DFT results

DFT-r2SCAN predicts that Ge₄Pt₁₀Rb (P4/mmm) (spin-restricted) has a formation energy of -0.2 eV per atom. DFT-r2SCAN gives K2Si4O9 (P-1) a formation energy of -2.9 eV per atom. In experiments on it, the formation enthalpy is -4315.8 kJ/mol (triclinic, 298 K).